reaction of HF with Ge(OH)$_3$–OGe(OH)$_3$ (model compound for GeO$_2$) that cleaves the Ge–O linkage in aqueous solution, 2 added explicit waters, c(etchant) = 1 mol/L, along the associative path
functional: ωB97M-V/SMD//B3LYP-D4
remark: this method missed its lab check; in ωB97M-V/SMD it lies below a neighboring minimum, so is no barrier from that side
Gibbs free energy of the second transition state (H transfer) relative to the separated reactants at 25 °C: 19.2 kJ/mol

cubic intermetallic CuPd (111) in Pm-3m, no. 221, 15.5 Å slab cleaved between layers 0.86 Å apart to expose Cu and Pd on opposite faces, positions optimized in the 1×1 cell, copper lying 2.48 Å below the highest atom of the palladium face
functional: r2SCAN
outward relaxation relative to the bulk-terminated position: -0.03 angstrom
in-plane displacement from the bulk position: 0.00 angstrom
Bader charge: 0.27 e
minimum Cu-Pd distance: 2.48 angstrom

zinc blende AsGa in F-43m, no. 216, gallium–silicon defect pair (Ga$_{\mathrm{As}}$–Si$_{\mathrm{As}}$), charge 0, spin 1/2, about C1 symmetry, nucleus: Si with 4 Ga at 2.36 to 2.45 Å, part of the defect, 4.09 Å from the atom with the most spin
functional: PBEsol on HSE06 geometries
remark: sensitive to the k-mesh
site spin magnetisation (Voronoi-cell integration): 0.010 electrons

α-cristobalite SiO$_2$(101) surface with 4.9 single silanol groups per nm², band of the O-H stretch of weakly hydrogen-bonded OH bonded to Ru and Si (one mode per cell) at the reacting site after the step O-Ru(EtCp)* + N2H4 → O-Ru(NHNH2)* + EtCpH (earlier: Ru(EtCp)(dmpd) binds at O-H and loses dmpd as Hdmpd; dmpd = 2,4-dimethylpentadienyl), supercell cross-section 1.6 nm²
functional: rev-vdW-DF2
remark: the product may have lower forms
mean bond length ⟨r⟩ of the stretching bonds: 0.987 angstrom

(2×2)-O/Ru(0001) (0.25 ML, hcp hollow), C atom (bonded to 3 H and Hf) of intact adsorbed Hf(MeCp)2Me(OMe), coverage = 0.57/nm2
functional: r2SCAN ΔSCF on r2SCAN+rVV10 geometries
remark: not checked against measurements; at best metastable, as a reacted form is lower
core-level C 1s binding-energy shift (relative to C bonded to 3 H and Hf in gaseous Hf(MeCp)2Me(OMe), after adding the adsorbate-free surface's work function): -0.40 eV
initial-state part of the C 1s shift (relative to C bonded to 3 H and Hf in gaseous Hf(MeCp)2Me(OMe), after adding the adsorbate-free surface's work function): 2.00 eV
final-state (screening) part of the C 1s shift (relative to C bonded to 3 H and Hf in gaseous Hf(MeCp)2Me(OMe), after adding the adsorbate-free surface's work function): -2.40 eV

cubic W in Im-3m, no. 229, step along the [0-11] direction, of the type produced by an offcut toward (100), on the (211)-oriented surface, vicinal model: unreconstructed (411), single-height steps, terrace width = 4.6 Å
functional: PBEsol
remark: such dipoles came out smaller than the few measured ones
step dipole per period along the edge (positive values lower the work function): 0.159 D

β-Si$_3$N$_4$(0001), 6.0 nm⁻² NH$_2$ + 6.0 nm⁻² NH, + 2.7 nm⁻² HCl, one impact of a neutral 50 eV Ar atom, incident along the normal, on a line that passes 1.67 Å from Cl 1.9 Å above the top and 1.51 Å from H 0.5 Å above the top, slab at 0 K, depths below the host's highest atom, negative above it
functional: r2SCAN molecular dynamics
remark: one trajectory, not a mean
distance from the projectile to the nearest atom at 0.8 fs: 3.69 angstrom
distance from the projectile to the nearest atom at 5 fs: 3.13 angstrom
distance from the projectile to the nearest atom at 9.2 fs: 2.61 angstrom
distance from the projectile to the nearest atom at 13.4 fs: 2.18 angstrom
distance from the projectile to the nearest atom at 17.7 fs: 1.95 angstrom
distance from the projectile to the nearest atom at 22.2 fs: 2.03 angstrom

gas-phase oxidative addition WCp2 + H2 → WH2Cp2
functional: transition-state theory with Eckart tunneling on PBE0-D3(BJ)//ωB97X-D3(BJ)
remark: the same calculation in ωB97M-V missed its lab check on rates; spin-contaminated; needs a change of spin, so may be far slower; another path, which needs no crossing of spins, may set the rate; may be far slower at low pressure; strong spin-orbit coupling is left out
singlet-channel log₁₀[k$_∞$(100 °C)/(cm³ molecule⁻¹ s⁻¹)]: -16.6
singlet-channel log₁₀[k$_∞$(200 °C)/(cm³ molecule⁻¹ s⁻¹)]: -15.3
singlet-channel log₁₀[k$_∞$(300 °C)/(cm³ molecule⁻¹ s⁻¹)]: -14.5
singlet-channel log₁₀[k$_∞$(400 °C)/(cm³ molecule⁻¹ s⁻¹)]: -13.9

the reaction Al(CH3)2Cl2* + RuCl3* → Ru(CH3)Cl3* + Al(CH3)Cl2* on Al/Ru-terminated RuAl(110)
functional: optB88-vdW//rev-vdW-DF2
remark: this method puts whole depositions too far uphill; a bond is so stretched that an adsorbate may be little more than its pieces
reaction energy for separately adsorbed reactants and products: -1.02 eV

dissociation step *Rh(CH$_2$CHCH$_2$)(CO)$_2$ → *Rh(CH$_2$CHCH$_2$)(CO) + *CO on H/Rh(111) with 9.9 H atoms per nm² already on the surface, cell cross-section 1.01 nm^2
functional: optB88-vdW//rev-vdW-DF2
remark: the same calculation in rev-vdW-DF2 missed its lab check on clean surfaces' barriers
activation barrier relative to the adsorbed reactant: 0.21 eV
transition-state energy relative to the gas-phase reactant: -2.82 eV
coverage-induced shift of the transition-state energy from its clean-surface value, both relative to the gas phase: 0.17 eV

amorphous La2Si2O7, reaction Si-O + HBr → Si-Br + H-O of one molecule with one Si-O bond, at one 1.66 Å bond picked as typical, with the attacked Si bonded to 4 O, and the leaving O to 2 Si at an angle of 118° to the bond
functional: PBE0-D3(BJ) on r2SCAN+rVV10 geometries
remark: barely checked against measurements; a learned potential made the glass; other bonds change too; probably about 0.2 eV too low, to judge by coupled cluster on molecules; the search is unsure in glasses with a metal; the highest of 3 saddles; includes the molecule's move from another atom, where it may react more easily; next to no barrier is left with zero-point energy; a higher saddle may lie on the way
reaction barrier measured from the molecule's most stable state beside the bond: -0.08 eV

bare silicon (100) surface with p(2×2) buckled dimers, reaction SiH2(NHtBu)2 → SiH2(NHtBu)* + NHtBu* (dissociative adsorption), slab area 1.18 nm² per cell
functional: rev-vdW-DF2//r2SCAN+rVV10
remark: not checked against measurements
reactant adsorption energy (negative if bound): -1.89 eV
E$_{rxn}$ of the product vs. separated reactants: -2.41 eV
energy of reaction from the separated reactants to the product, minimized over the sites tried: -2.89 eV

protolytic elimination of HBr from TaBr$_3$F$_2$ + HF to form TaBr$_2$F$_3$ in the gas phase
functional: transition-state theory with Eckart tunneling on ωB97M-V//ωB97X-D3(BJ)
remark: this method missed its lab check on rates
log10 of the ratio of reaction rate to collision rate at 100 °C in the high-pressure limit: -3.0
log10 of the ratio of reaction rate to collision rate at 200 °C in the high-pressure limit: -3.2
log10 of the ratio of reaction rate to collision rate at 300 °C in the high-pressure limit: -3.3
log10 of the ratio of reaction rate to collision rate at 400 °C in the high-pressure limit: -3.3

clean NiAl(110) surface, ordered monolayer of the phosphonic acid C18H39O3P (R-PO(OH)2 → RPO3H* + ½ H2, R = octadecyl), 3.46 molecules/nm², 2 per cell
functional: rev-vdW-DF2
remark: this kind of calculation missed its lab check; such changes were mostly too negative
WF shift vs. uncoated substrate: -1.73 eV

RuSi in Pm-3m, Co on Ru's site, rich limits set by the pure elements or spontaneous vacancies, ignoring other compounds
functional: RPBE on r2SCAN geometries
remark: not checked against measurements; a structure wasn't relaxed in its final electronic state
dissolution energy of Co from bulk Co (Ru-rich): 0.16 eV
dissolution energy of Co from bulk Co (Si-rich): -0.31 eV

wurtzite OZn, indium–vacancy defect pair (In$_{\mathrm{Zn}}$–V$_{\mathrm{Zn}}$), most favourable atomic arrangement for each defect charge
functional: HSE06
remark: not checked against measurements
hydrostatic strain-induced shift in formation energy for charge state q = +1 at ΔV/V = -1.5%, with E$_F$ at the valence band maximum: 142 meV
hydrostatic strain-induced shift in formation energy for charge state q = +1 at ΔV/V = +1.5%, with E$_F$ at the valence band maximum: -160 meV
change in defect formation energy at -2% biaxial strain in the (001) plane for charge state +1, with the Fermi level at the VBM: 265 meV
change in defect formation energy at +2% biaxial strain in the (001) plane for charge state +1, with the Fermi level at the VBM: -390 meV
ΔE$_{form}$ (-1% strain, uniaxial stress ∥ [100], q = +1, E$_F$ at VBM, most stable orientation): 58 meV
ΔE$_{form}$ (+1% strain, uniaxial stress ∥ [100], q = +1, E$_F$ at VBM, most stable orientation): -36 meV

sapphire (Al$_2$O$_3$), sodium substitutional on aluminum, charge +1, C3 symmetry, atom: the defect's Na, with 6 O as neighbours
functional: r2SCAN
remark: the ground state's spin is unsure; a nearby empty level may soften the modes too much
on-site IFC along the stiffest principal axis (rest of the lattice fixed): 11.1 eV/Å²
intermediate principal value of the onsite force-constant tensor Φ$_{ii}$ (all other atoms clamped): 11.0 eV/Å²
smallest eigenvalue of the on-site force-constant matrix with all other atoms held fixed: 6.64 eV/Å²

the reaction IrCp(CO)2* + O* → Ir(cyclo[CCHCHCHCH])(CO)2* + OH* on Ir(111) precovered with 5.0 O per nm², 1.61 nm² cell
functional: r2SCAN+rVV10//rev-vdW-DF2
remark: the same calculation in rev-vdW-DF2 missed its lab check on clean surfaces' barriers; an adsorbate's ring lies on the surface, and has nearly left its metal
transition-state energy relative to the separately adsorbed reactants: 1.25 eV

w-Al$_{0.67}$Sc$_{0.33}$N(0001) capacitor (Mo(110) electrodes, shorted, V = 0), 8 cation planes thick, ordered alloy with zigzag chains of the rarer cation, bcc Mo strained to fit the film, abrupt single-domain model, with Al in place of the metal of the electrode's first plane at its top interface, polarized toward the top interface, at the interface that the polarization points toward
functional: r2SCAN+rVV10
remark: not checked against measurements; an electrode reconstructed
areal density of Al(film)–Al(electrode) contacts: 4.8 per nm²
smallest d(Al–Al) between film and electrode: 2.77 angstrom
average Al(film)–Al(electrode) contact distance: 2.79 angstrom
number of contacts per unit area between film Sc and electrode Al atoms: 9.6 per nm²
minimum d(Sc–Al) across the interface (film Sc, electrode Al): 3.05 angstrom
mean interfacial bond length between film Sc and electrode Al: 3.17 angstrom

amorphous In-Zn-O with In:Zn = 1:2, Zn atom (bonded to 4 O; 2.77 Å from the defect) at interstitial H (charge -1; as a hydroxyl; nearest metals Zn at 2.7 Å, In at 2.7 Å, Zn at 2.8 Å, Zn at 3.1 Å and Zn at 3.1 Å)
functional: HSE06 on r2SCAN geometries
remark: such values missed their lab check; a learned potential made the glass; it may ionize in a larger cell; metals trap two of the electrons, and in HSE06 such forms are almost never as stable as charge +1; includes a lasting rearrangement of the glass
⁶⁷Zn quadrupolar coupling constant C_Q: -22.7 MHz

gaseous ZnEt(OtBu), name: (tert-butoxo)(ethyl)zinc
functional: binary-encounter-Bethe (BEB) theory on G0W0 levels//ωB97X-D3(BJ)
remark: this method missed its lab check
peak electron-impact TICS: 22.2 Å²

V_As near the In$_{0.5}$Ga$_{0.5}$P/GaAs(001) interface, with the In$_{0.5}$Ga$_{0.5}$P pseudomorphic, 2.1 Å from the interface 1 plane, in GaAs, coordinated to 4 Ga
functional: TASK
remark: one site in one model; the defect moves or rebonds away from this site; includes a wider rearrangement of the stack; not converged with the cell's size; the same calculation in HSE06 missed its lab check
U_eff = E(q+1) + E(q−1) − 2E(q) at q = -2: -0.67 eV

amorphous In-Ga oxide (In:Ga = 1:1), O atom (bonded to 1 In and 2 Ga; 3.34 Å from the defect) at interstitial H (charge -1; as a hydroxyl; nearest metals Ga at 2.4 Å, In at 2.5 Å, In at 2.6 Å, Ga at 3.1 Å and In at 3.2 Å)
functional: LAK on r2SCAN geometries
remark: such values missed their lab check; a learned potential made the glass; metals trap two of the electrons, and in HSE06 such forms are almost never as stable as charge +1; includes a lasting rearrangement of the glass
¹⁷O quadrupolar coupling constant C_Q: 6.07 MHz

tetragonal intermetallic Al$_3$Hf in I4/mmm, no. 139, hop of a host Hf atom into an adjacent Hf vacancy, tetragonal D0_22 cell, hop length 3.92 Å, hop vector (0, -1, 0) in units of the lattice vectors a, b, c
functional: RPBE + a wind-force scattering model
remark: the same calculation in r2SCAN missed its lab check; may depend on the cell's size; another atom leaves its site on the way; its sign is often wrong in transition metals
wind effective charge–resistivity product K for current along the hop direction (negative if the atom is pushed with the electrons): -355 μΩ cm